{"formula": "corundum-type Ti2O3", "sg": "R-3c, No. 167", "case": "Ir-for-Ti substitution, 1 out of 16", "xc": "r2SCAN", "lattice constant a [Å]": 5.071, "lattice constant c [Å]": 13.96, "mean distance from the doped site to its 6 nearest neighbours [Å]": 2.088, "change in volume per atom [%]": 0.493}